Task: estimate the LAK on r2SCAN geometries result for a Ga atom (bonded to 4 O; 3.56 Å from the defect) at interstitial H (charge -1; as H on metal; nearest metals Zn at 1.7 Å, Zn at 2.0 Å, In at 2.4 Å, In at 2.8 Å and Ga at 3.6 Å) in amorphous In-Ga-Zn oxide (In:Ga:Zn = 2:3:1) (remark: such values missed their lab check; a learned potential made the glass; usually not the lowest form at this charge; includes a lasting rearrangement of the glass).
Answer: quadrupole interaction constant C_Q of the ⁷¹Ga nucleus -17.5 MHz

Task: estimate the LAK on r2SCAN geometries result for a Ga atom (bonded to 4 O; 2.12 Å from the defect) at an O vacancy (charge +2; the missing O was bonded to 2 Ga and 1 Zn; nearest metals Ga at 1.9 Å, Ga at 2.1 Å, Zn at 2.5 Å, Ga at 3.4 Å and Ga at 3.5 Å) in amorphous gallium zinc oxide with an atomic Ga:Zn ratio of 2:1 (remark: such values missed their lab check; a learned potential made the glass).
Answer: quadrupole interaction constant C_Q of the ⁷¹Ga nucleus -24.3 MHz

Task: estimate the r2SCAN meta-GGA result for a Ga atom (bonded to 4 O; 3.83 Å from the defect) at an O vacancy (charge 0; the missing O was bonded to 2 Ga and 2 Zn; nearest metals Ga at 1.2 Å, Ga at 1.6 Å, Zn at 2.4 Å, Zn at 2.4 Å and Zn at 3.4 Å) in amorphous gallium zinc oxide with an atomic Ga:Zn ratio of 1:1 (remark: such values missed their lab check; a learned potential made the glass).
Answer: quadrupole interaction constant C_Q of the ⁷¹Ga nucleus 25.9 MHz and η$_{Q}$ 0.62

Task: estimate the HSE06 on r2SCAN geometries result for a Ga atom (with a share of the trapped electrons; neighbours O at 1.92, 1.95, 2.00 and 2.01 Å; nearest metal Ga at 2.53 Å; 1.65 Å from the defect) at an O vacancy (charge 0; the missing O was bonded to 3 Ga; nearest metals Ga at 1.5 Å, Ga at 1.6 Å, Ga at 2.3 Å, Ga at 3.4 Å and Ga at 3.4 Å) in amorphous gallium zinc oxide with an atomic Ga:Zn ratio of 5:1 (remark: such values missed their lab check; a learned potential made the glass).
Answer: quadrupole interaction constant C_Q of the ⁷¹Ga nucleus -18.3 MHz and η$_{Q}$ 0.44

Task: estimate the r2SCAN meta-GGA result for a Ga atom (with a share of the trapped electrons; neighbours O at 1.92, 1.94, 2.00 and 2.04 Å; nearest metal Ga at 2.49 Å; 3.25 Å from the defect) at interstitial H (charge -1; as a hydroxyl; nearest metals Ga at 2.4 Å, In at 2.6 Å, Ga at 2.7 Å, Ga at 2.8 Å and Ga at 3.1 Å) in amorphous In-Ga oxide (In:Ga = 1:2) (remark: such values missed their lab check; a learned potential made the glass; metals trap two of the electrons, and in HSE06 such forms are almost never as stable as charge +1; includes a lasting rearrangement of the glass).
Answer: quadrupole interaction constant C_Q of the ⁷¹Ga nucleus -13.3 MHz and η$_{Q}$ 0.26

Task: estimate the HSE06 on r2SCAN geometries result for a Ga atom (bonded to 4 O; 3.94 Å from the defect) at an O vacancy with one H 3.0 Å away (charge -1; as H on metal; the missing O was bonded to 1 In and 2 Zn; the metals nearest to the vacant site are In at 1.5 Å, Zn at 1.7 Å, Zn at 2.6 Å, Ga at 3.1 Å and Zn at 3.1 Å) in amorphous In-Ga-Zn-O (In:Ga:Zn = 1:1:4) (remark: such values missed their lab check; a learned potential made the glass; metals trap two of the electrons, and in HSE06 such forms are almost never as stable as charge +1).
Answer: quadrupole interaction constant C_Q of the ⁷¹Ga nucleus -14.3 MHz

Q: What does LAK on r2SCAN geometries give for a Ga atom (bonded to 4 O; 2.94 Å from the defect) at an O vacancy (charge +2; the missing O was bonded to 1 In and 2 Ga; nearest metals Ga at 1.7 Å, In at 2.4 Å, Ga at 2.9 Å, Ga at 3.0 Å and In at 3.4 Å) in amorphous In-Ga-Zn-O (In:Ga:Zn = 3:2:1) (remark: such values missed their lab check; a learned potential made the glass; includes a lasting rearrangement of the glass; the sign means little, as η is near 1)?
A: The quadrupole interaction constant C_Q of the ⁷¹Ga nucleus is -12.8 MHz.

Q: What does r2SCAN with semicore states give for a Ga atom (bonded to 4 O at 1.80 to 1.90 Å) (the higher in coupling of 2 such) in amorphous indium gallium oxide with an atomic In:Ga ratio of 2:1 (defect-free quenched configuration #4) (remark: such values missed their lab check; a learned potential made the glass)?
A: The quadrupole interaction constant C_Q of the ⁷¹Ga nucleus is 24.7 MHz.

Task: estimate the HSE06 on r2SCAN geometries result for a Ga atom (bonded to 5 O; to 6 O without the defect; 2.17 Å from the defect) at an O vacancy (charge +2; the missing O was bonded to 3 Ga; nearest metals Ga at 1.7 Å, Ga at 2.1 Å, Ga at 2.2 Å, Ga at 2.5 Å and Ga at 3.3 Å) in amorphous indium gallium oxide with an atomic In:Ga ratio of 1:5 (remark: such values missed their lab check; a learned potential made the glass).
Answer: quadrupole interaction constant C_Q of the ⁷¹Ga nucleus 24.7 MHz

Task: estimate the LAK on r2SCAN geometries result for a Ga atom (bonded to 4 O; to 5 O without the defect; 2.34 Å from the defect) at interstitial H (charge -1; as a hydroxyl; nearest metals Ga at 2.3 Å, Ga at 2.5 Å, Ga at 2.5 Å, Ga at 2.6 Å and Ga at 2.7 Å) in amorphous In-Ga-Zn oxide (In:Ga:Zn = 1:4:1) (remark: such values missed their lab check; a learned potential made the glass; it may ionize in a larger cell; metals trap two of the electrons, and in HSE06 such forms are almost never as stable as charge +1).
Answer: quadrupole interaction constant C_Q of the ⁷¹Ga nucleus -26.1 MHz

Task: estimate the r2SCAN with semicore states result for a Ga atom (bonded to 5 O at 1.89 to 1.96 Å) in Ga$_{2}$O$_{3}$ in the amorphous state (defect-free quenched configuration #5) (remark: such values missed their lab check; a learned potential made the glass).
Answer: quadrupole interaction constant C_Q of the ⁷¹Ga nucleus 22.6 MHz

Q: What does HSE06 on r2SCAN geometries give for a Ga atom (with a share of the trapped electrons; neighbours O at 1.88, 1.89 and 1.93 Å; nearest metal Zn at 2.51 Å; 1.76 Å from the defect) at an O vacancy (charge 0; the missing O was bonded to 2 In and 1 Ga; nearest metals Zn at 1.5 Å, Ga at 1.8 Å, In at 2.2 Å, In at 2.4 Å and In at 3.7 Å) in amorphous In-Ga-Zn-O (In:Ga:Zn = 1:2:1) (remark: such values missed their lab check; a learned potential made the glass)?
A: The quadrupole interaction constant C_Q of the ⁷¹Ga nucleus is 16.4 MHz and the η$_{Q}$ is 0.63.

Task: estimate the r2SCAN meta-GGA result for a Ga atom (bonded to 4 O; 3.60 Å from the defect) at an O vacancy (charge 0; the missing O was bonded to 1 Ga and 3 Zn; nearest metals Zn at 1.7 Å, Zn at 1.7 Å, Zn at 1.9 Å, Ga at 2.1 Å and Ga at 3.3 Å) in amorphous In-Ga-Zn-O (In:Ga:Zn = 1:3:6) (remark: such values missed their lab check; a learned potential made the glass).
Answer: quadrupole interaction constant C_Q of the ⁷¹Ga nucleus 9.3 MHz and η$_{Q}$ 0.41

Task: estimate the r2SCAN with semicore states result for a Ga atom (bonded to 4 O at 1.83 to 1.87 Å) in amorphous Ga-Zn oxide (Ga:Zn = 1:2) (defect-free, quenched sample 6) (remark: such values missed their lab check; a learned potential made the glass).
Answer: quadrupole interaction constant C_Q of the ⁷¹Ga nucleus 16.7 MHz

Task: estimate the LAK on r2SCAN geometries result for a Ga atom (bonded to 4 O at 1.81 to 1.86 Å) in amorphous In-Ga oxide (In:Ga = 1:1) (defect-free, quenched sample 6) (remark: such values missed their lab check; a learned potential made the glass).
Answer: quadrupole interaction constant C_Q of the ⁷¹Ga nucleus 15.2 MHz